Computed values

Si0.75Ge0.25(001)-2×1 with H surface coverage, in-plane lattice constant fixed to that of Si (ε = −1.0%), reaction H* + H* → H2(g) (recombinative desorption) at neighbouring atoms of two dimers in one row (Ge-H and Ge-H), 2.36 nm² simulation cell by transition-state theory on HSE06-D3(BJ)//r2SCAN+rVV10 (remark: r2SCAN+rVV10 missed its lab check on barriers; one random arrangement of the alloy) => log10 k (k in s⁻¹) at 400 °C 1.6, log10 k (k in s⁻¹) at 600 °C 4.6, log10 k (k in s⁻¹) at 800 °C 6.5, log10 k (k in s⁻¹) at 1000 °C 7.8
hydroxylated monoclinic HfO2(001) with 7.6 bridging OH/nm², reaction O-H* + O-Hf(NEtMe)3* → (O)2Hf(NEtMe)2* + HNEtMe (later ligand exchange; following O-H* + Hf(NEtMe)4 → O-Hf(NEtMe)3* + HNEtMe; the grafted Hf is bonded to two O and one OH of the surface), 1.06 nm² simulation cell by transition-state theory on r2SCAN+rVV10 (remark: this method missed its lab check on barriers) => log10 k (k in s⁻¹) at 100 °C 7.5, log10 k (k in s⁻¹) at 200 °C 8.6, log10 k (k in s⁻¹) at 300 °C 9.3, log10 k (k in s⁻¹) at 400 °C 9.9
Cl-terminated Si(001)-(2×1) except at the reaction site, reaction Cl* + H* → HCl(g) (recombinative desorption) at the two atoms of one dimer (Si-Cl and Ge-H), 2.36 nm² simulation cell by transition-state theory on HSE06-D3(BJ)//r2SCAN+rVV10 (remark: r2SCAN+rVV10 missed its lab check on barriers; the products lie above the transition state) => log10 k (k in s⁻¹) at 400 °C -2.3, log10 k (k in s⁻¹) at 600 °C 1.3, log10 k (k in s⁻¹) at 800 °C 3.5, log10 k (k in s⁻¹) at 1000 °C 5.1
H-covered Si(001)-2×1 with unrebonded SB steps, reaction SiH3(g) + H* → SiH4(g) (abstraction by a radical) at a surface Si atom at a step's edge, 4.73 nm² cell by transition-state theory on HSE06-D3(BJ)//r2SCAN+rVV10 (remark: r2SCAN+rVV10 missed its lab check on barriers; a barrierless path may exist; the surface has already gained unpaired spins) => log₁₀ of the first-order rate constant for reaction from the adsorbed state, in s⁻¹, at 400 °C 12.1